Calculations on SiMe3(NEt2) adsorbed on hydroxylated monoclinic HfO2(-111), with 2.3 terminal OH and 2.3 bridging OH per nm² (molecular adsorbate, areal density 0.76 nm⁻²) with r2SCAN+rVV10 yield a surface deformation energy of 0.09 eV, an E_def(adsorbate) of 0.09 eV, a ΔE_int of the deformed adsorbate and slab of -1.24 eV and a ΔEc,nl on adsorption (nonlocal dispersion term) of -0.60 eV.
Calculations on NF3/Si(100)-(2×1) with OH and H on opposite ends of each dimer and every OH on the same side of the row (molecular adsorbate, areal density 0.85 nm⁻²) with r2SCAN+rVV10 (remark: at best metastable, as a reacted form is lower in r2SCAN+rVV10) yield a surface deformation energy of 0.02 eV, an E_def(adsorbate) of 0.00 eV, a ΔE_int of the deformed adsorbate and slab of -0.25 eV, a ΔEc,nl on adsorption (nonlocal dispersion term) of -0.15 eV, a zero-point vibrational energy difference upon adsorption of 0.02 eV and a maximum harmonic frequency of the adsorbate of 1032 cm⁻¹.
With r2SCAN+rVV10, we obtain for HfCp2Me2 adsorbed on α-cristobalite SiO2(101) with 4.9 single silanols per nm² (coverage 0.61 per nm², intact) a surface deformation energy of 0.13 eV, an E_def(adsorbate) of 0.01 eV, a ΔE_int of the deformed adsorbate and slab of -1.00 eV and a ΔEc,nl on adsorption (nonlocal dispersion term) of -0.47 eV.
Calculations on NMe3 adsorbed on fluorinated α-Al2O3(0001), with 15.3 bridging F per nm² (molecular adsorbate, areal density 0.73 nm⁻²) with r2SCAN+rVV10 yield a surface deformation energy of 0.07 eV, an E_def(adsorbate) of 0.00 eV, a ΔE_int of the deformed adsorbate and slab of -0.52 eV and a ΔEc,nl on adsorption (nonlocal dispersion term) of -0.28 eV.